At the r2SCAN+rVV10 level, the P-6m2 WC(10-10)/Ia-3 In2O3(110) interface (remark: this method failed a lab check: work of separation) shows a work of separation of 1.82 J/m².
According to r2SCAN+rVV10, the F-43m GaP(110)/F-43m AlP(110) interface has a work of separation of 2.21 J/m², a shortest distance across of 2.36 Å and an interface dipole of 0.141 eV.
At the r2SCAN+rVV10 level, Pnma YScO3(001) on Pm-3m Ca3PN(110) shows a work of separation of 0.985 J/m², a shortest distance across of 2.22 Å and an interface dipole of 0.372 eV.
According to r2SCAN+rVV10, the Fm-3m K2SiF6(110)/Cmcm Sr2Ta2O7(010) interface has a work of separation of 0.527 J/m², a shortest distance across of 2.43 Å and an interface dipole of 0.288 eV.